DFT results

crystal; symmetry; method; remark; energy of mixing from GaO and AlO in the Immm structure [meV/atom]
AlGaO2; No. 44; r²SCAN0; doubtful: it includes the strain energy of another functional's geometry; -54.89